| Compound | Symmetry | System | Theory | Volumetric strain [%] |
|---|---|---|---|---|
| In5GaP2As4 | P4mm | at 3 GPa | DFT (r2SCAN) | -3.600 |
| Ag2NiAu | P4/mmm | at 4.5 GPa | DFT (r2SCAN) | -2.996 |
| palmierite-type Ba3Nb2O8 | - | at 4.5 gigapascals | hybrid DFT (HSE06) | -5.671 |
| In4Ga2Te3Se3 | P3m1 | at 4 GPa | HSE06+D3 | -11.90 |